{"compound": "MnRu3Ga2", "space_group": "P-3m1", "method": "PBEsol", "shear sound speed (polycrystalline) [km/s]": 3.365, "Debye temperature from elastic constants [K]": 473.9}
{"compound": "Mg4N2Se", "space_group": "Cmcm", "method": "PBEsol", "shear sound speed (polycrystalline) [km/s]": 3.909, "Debye temperature from elastic constants [K]": 537.3}
{"compound": "Na2YBiTe3Se", "space_group": "Pm", "method": "PET-MAD-S 1.6 (machine-learned potential)", "shear sound speed (polycrystalline) [km/s]": 1.856, "Debye temperature from elastic constants [K]": 195.2}
{"compound": "CsRbLi2SnSe4", "space_group": "P2", "method": "PBEsol", "shear sound speed (polycrystalline) [km/s]": 1.440, "Debye temperature from elastic constants [K]": 153.5}
{"compound": "Nb3Ru6Mn2Fe", "space_group": "Immm", "method": "PET-OMat-S (machine-learned potential)", "shear sound speed (polycrystalline) [km/s]": 2.989, "Debye temperature from elastic constants [K]": 404.9}
{"compound": "ordered In0.2Al0.8P", "space_group": "R3m", "method": "PBEsol", "shear sound speed (polycrystalline) [km/s]": 3.799, "Debye temperature from elastic constants [K]": 453.9}
{"compound": "ordered TiRh2Si0.5Ge0.5", "space_group": "Cmmm", "method": "HSE06", "shear sound speed (polycrystalline) [km/s]": 3.166, "Debye temperature from elastic constants [K]": 441.8}
{"compound": "BaYAgS3", "space_group": "Cmcm", "method": "PBEsol", "shear sound speed (polycrystalline) [km/s]": 2.421, "Debye temperature from elastic constants [K]": 281.1}
{"compound": "Ba2TiOS3", "space_group": "Immm", "method": "PBEsol+U", "shear sound speed (polycrystalline) [km/s]": 2.738, "Debye temperature from elastic constants [K]": 324.9}
{"compound": "Cd3SSeTe", "space_group": "Imm2", "method": "PBEsol", "shear sound speed (polycrystalline) [km/s]": 1.658, "Debye temperature from elastic constants [K]": 181.4}
{"compound": "Sr2Ni2In5Sn", "space_group": "C2", "method": "MACE-MPA-0 (machine-learned potential)", "shear sound speed (polycrystalline) [km/s]": 1.736, "Debye temperature from elastic constants [K]": 197.5}
{"compound": "PdPt7Ge2", "space_group": "Cm", "method": "MACE-MPA-0 (machine-learned potential)", "shear sound speed (polycrystalline) [km/s]": 1.835, "Debye temperature from elastic constants [K]": 242.2}
{"compound": "Ti2IrRhSb2", "space_group": "P-4m2", "method": "PET-OMAD-S (machine-learned potential)", "shear sound speed (polycrystalline) [km/s]": 2.242, "Debye temperature from elastic constants [K]": 281.9}
{"compound": "Sr2MgSb2", "space_group": "Cmc21", "method": "AM05", "shear sound speed (polycrystalline) [km/s]": 2.117, "Debye temperature from elastic constants [K]": 216.7}
{"compound": "Cu2GaBS4", "space_group": "I-4", "method": "PET-OMAD-S (machine-learned potential)", "shear sound speed (polycrystalline) [km/s]": 3.230, "Debye temperature from elastic constants [K]": 426.9}
{"compound": "Na2In4I3Cl3", "space_group": "C2", "method": "PBEsol", "shear sound speed (polycrystalline) [km/s]": 1.054, "Debye temperature from elastic constants [K]": 112.9}
{"compound": "BaO4Br2", "space_group": "Ccce", "method": "BLYP+D3(BJ)", "shear sound speed (polycrystalline) [km/s]": 1.814, "Debye temperature from elastic constants [K]": 225.0}
{"compound": "ordered Ca2SnSe0.5S3.5", "space_group": "Pm", "method": "SevenNet-0 (machine-learned potential)", "shear sound speed (polycrystalline) [km/s]": 2.502, "Debye temperature from elastic constants [K]": 289.3}
{"compound": "ordered CsLiMg0.5Zn0.5S2", "space_group": "C222", "method": "PBE0", "shear sound speed (polycrystalline) [km/s]": 2.338, "Debye temperature from elastic constants [K]": 267.0}
{"compound": "Al4P3N", "space_group": "Pm-3m", "method": "HSE06", "shear sound speed (polycrystalline) [km/s]": 5.150, "Debye temperature from elastic constants [K]": 702.4}
{"compound": "Pb3SiGe4", "space_group": "Pmm2", "method": "PET-MAD-S 1.6 (machine-learned potential)", "shear sound speed (polycrystalline) [km/s]": 1.790, "Debye temperature from elastic constants [K]": 193.9}
{"compound": "Zr8Pt2CuNi", "space_group": "I4/mmm", "method": "MACE-MPA-0 (machine-learned potential)", "shear sound speed (polycrystalline) [km/s]": 2.545, "Debye temperature from elastic constants [K]": 315.0}
{"compound": "Sr2PdPtGe6", "space_group": "Amm2", "method": "HSE06", "shear sound speed (polycrystalline) [km/s]": 2.181, "Debye temperature from elastic constants [K]": 265.1}
{"compound": "TeSeO6", "space_group": "R-3", "system": "1/1 SL", "method": "PBEsol", "shear sound speed (polycrystalline) [km/s]": 4.376, "Debye temperature from elastic constants [K]": 649.2}